compound; space group; theory; remark; enthalpy of mixing ΔH_mix from the Pm-3m end members FrSrF3 and FrBaF3 [meV atom⁻¹]
ordered FrBa0.5Sr0.5F3; Fm-3m; HSE06; doubtful: it includes the strain energy of another functional's geometry; -0.820